{"formula": "bixbyite In2O3", "sg": "Ia-3", "case": "Cr on In's site, charge +1, spin 1, on the In site with 6 O at a mean 2.19 Å, about C2 symmetry, nucleus: In with 6 O at 2.16 to 2.30 Å, 3.79 Å from the atom with the most spin, mean of 2 alike", "xc": "PBEsol on HSE06 geometries", "remark": "the isotropic part lacks core polarization", "indium-115 isotropic HFC constant [MHz]": 19.3, "b(¹¹⁵In) (A∥ = a + 2b) [MHz]": 0.55}
{"formula": "indium gallium zinc oxide (InGaZnO4)", "sg": "P2/m, monoclinic", "case": "Ir incorporated on the Ga sublattice (Ir_Ga), Ga and Zn ordered in rows, charge +1, spin 1/2, about Cs symmetry, nucleus: In with 6 O at 2.16 to 2.23 Å, 5.0 Å from the atom with the most spin, mean of 2 alike", "xc": "DD-PBE0 on HSE06 geometries", "remark": "the isotropic part lacks core polarization", "indium-115 isotropic HFC constant [MHz]": 3.22, "b(¹¹⁵In) (A∥ = a + 2b) [MHz]": 0.19}